[vdW-DF2] Na₃ScF₆ [No. 14], substitutional chlorine impurity at the fluorine site (ClF) (site 1 of 3), 1 in 24 (remark: doubtful: it includes the strain energy of another functional's geometry): substitution energy E_sub = 2.7 eV
[vdW-DF3-opt2] Ba4LaO5 [I4]: average DOS within approximately ±0.4 eV of the Fermi level = 0.216 states/eV per atom
[TPSS] La₄B₂O₄N [No. 8]: average DOS within approximately ±0.4 eV of the Fermi level = 0.335 states/eV per atom
[DFT (LDA)] C15 TiCo₂, substitutional molybdenum impurity at the cobalt site (MoCo), 1 in 16: average DOS within approximately ±0.4 eV of the Fermi level = 1.394 states/eV per atom
[DFT (r2SCAN)] AgBrCl, 2D sheet: lattice parameter a = 3.593 Å, cell parameter along the b axis = 7.471 Å, out-of-plane distance between the outermost atoms = 3.259 Å
[hybrid DFT (HSE06)] Ti₅Ge (010) [No. 65], 6.4 Å film: theoretical Eg = 0.0 eV
[BLYP] SrWO4 [C2/c], Au substituting for W, 1 in 4: net μ_spin per cell = 3 μB, largest local spin magnetic moment μ_spin = 0.596 μB
[PET-MAD-S 1.6 (machine-learned potential)] TaMo₂BC [No. 26] (remark: doubtful: the cell and its end members may not have kept one structure): enthalpy of mixing ΔH_mix from the P4/mbm end members TaMo₂B₂ and TaMo₂C₂ = 53.08 meV/atom
[hybrid DFT (HSE06)] PdIn, thin film exposing the (001) face, about 10 Å thick, with Cd for the outermost In: theoretical Eg = 0.0 eV
[DFT (r2SCAN)] Bi₂CuO₄ [No. 139]: lattice parameter a = 3.921 Å, lattice parameter c = 12.48 Å
[optPBE-vdW] AlB2 [P6/mmm], Mo substituting for Al, 1 in 24 (remark: doubtful): substitution energy E_sub = -0.8 eV
[hybrid DFT (HSE06)] Nb₄Au (100) [No. 12], 20.2 Å film: average DOS within approximately ±0.2 eV of the Fermi level = 0.833 states/eV per atom